Computed values

According to PBEsol, Pd2LuSi (100) (space group Pnma) (d_slab = 10.7 Å) has a γ_surf of 1.95 J m-2.
At the HSE06 level, Pb substituting for Si (3-fold site) in Sc2FeSi2 (space group C2/m) (1 in 12) shows an electronic density of states near the Fermi level (within about 0.4 eV) of 0.375 states/eV per atom.
At the r2SCAN level, CsAg2BrCl2 (space group Cmcm) shows a density of 4.328 g/cm^3, an average nearest-neighbor distance of 2.771 angstrom, an a-axis lattice constant of 9.859 angstrom, a b lattice parameter of 13.47 angstrom, a cell parameter along the c axis of 5.771 angstrom and an average distance d_avg from Br to the 2 nearest atoms of 2.829 angstrom.
According to DD-RSH-CAM, YKSiS4 (space group P21) has a computed largest gap near E_F of 4.736 eV and a computed energy separation between the highest filled and lowest empty states of 4.736 eV.
According to MS-B86bl, a substitutional copper impurity at the cadmium site (Cu(Cd)) (site 2 of 2) in Cd3BeO4 (space group Pmn21) (substitution level 1/12) has a total spin moment per cell of 1 μ_B and a maximum spin magnetic moment on a single atom of 0.657 μ_B.
According to HSE06, the (11-20) surface of Ni2AgIn2 (space group P3m1) (6.4 Å film) (remark: doubtful: it includes the strain energy of another functional's geometry) has a γ_surf of 1.05 J m-2.
According to PBEsol, a neutral titanium vacancy (V(Ti)) in Al4TiHf (space group F-43m) (periodic cell with 48 atoms) has an electronic density of states near the Fermi level (within about 0.4 eV) of 0.429 states/eV per atom.
At the HSE06 level, MoSi2-type Ti2Pd (space group I4/mmm) shows an electronic density of states near the Fermi level (within about 0.4 eV) of 0.507 states/eV per atom.
At the HSE06 level, a neutral C vacancy (4-fold site) in GeSi4C4Sn (space group Cm) (30-atom cell) shows an electronic density of states near the Fermi level (within about 0.4 eV) of 0.105 states/eV per atom.
According to HSE06, a neutral lead vacancy (V(Pb)) (site 2 of 4) in Sn4Pb4S7Se (space group Pm) (periodic cell with 32 atoms) has a computed energy separation between the highest filled and lowest empty states of 0.000 eV.
According to SevenNet-l3i5 (machine-learned potential), La substituting for Ca (site 1 of 2) in Ca2Al3Si4 (space group P21) (1 in 8) has a ΔE_sub of -0.76 eV.
According to r2SCAN+SOC, PdTa3 (010) (space group Cmmm) (d_slab = 11.0 Å) has a work function φ of 4.55 eV.